Simulation summary

amorphous SiO2 with 4.1 OH/nm², reaction O-H* + HfCpCl3 → O-Hf(C5H5)Cl2* + HCl (HfCpCl3 = trichloro(cyclopentadienyl)hafnium) at a full inhibitor layer of (dimethylamino)trimethylsilane (bound by SiMe3(NMe2) + H* → SiC3H9* + C2H7N; 2.8 per nm²), less one molecule per cell,, 1.45 nm² cell; rev-vdW-DF2//r2SCAN+rVV10 (remark: not checked against measurements; one patch of a glass that a learned potential made; the slab has a lower form); ΔETS (vs. separated reactants): 0.13 eV; activation energy Ea referenced to the adsorbed state: 0.81 eV; change in transition-state energy on inhibition, inhibited minus uninhibited, most favourable site on each surface: 0.45 eV; ΔE_rxn (separated reactants → adsorbed products): -0.08 eV; reaction energy from the separated reactants to the separated products: 0.13 eV
clean Ru(0001), reaction Hf(NO3)4 → Hf(NO3)4* (between the inhibitors) at a full inhibitor layer of (dimethylamino)trimethylsilane (bound by SiMe3(NMe2) → SiC5H14N* + ½ H2; 1.9 per nm²), 1.57 nm² cell; optB88-vdW//r2SCAN+rVV10 (remark: not checked against measurements; the inhibitors move aside, over an unknown barrier; the top may be a constrained point on the way into the layer); ΔETS (vs. separated reactants): -1.56 eV
hydroxylated m-HfO2(-111) with 2.3 terminal and 2.3 bridging OH groups per nm², reaction Mo(CO)6 → Mo(CO)5* + CO (neutral ligand's displacement), 1.31 nm² cell; ωB97M-V//r2SCAN+rVV10 (remark: not checked against measurements; the barrier may be largely the molecule's release from another site); relative energy of the transition state (zero = separated reactants): 0.28 eV; backward barrier from the adsorbed products: 0.86 eV
clean W(110), reaction Hf(MeCp)2Me(OMe) → Hf(MeCp)2(OMe)* + Me* (Hf(MeCp)2Me(OMe) = methoxo(methyl)bis(methylcyclopentadienyl)hafnium) at a full inhibitor layer of trimethoxy(propyl)silane (bound by Si(nPr)(OMe)3 → SiC5H13O2* + CH2O* + ½ H2; 2.0 per nm²), 1.48 nm² cell; rev-vdW-DF2//r2SCAN+rVV10 (remark: not checked against measurements; an unconfirmed saddle; the inhibitors move aside, over an unknown barrier); ΔETS (vs. separated reactants): 1.11 eV; activation energy Ea referenced to the adsorbed state: 2.13 eV; change in transition-state energy on inhibition, inhibited minus uninhibited, most favourable site on each surface: 3.65 eV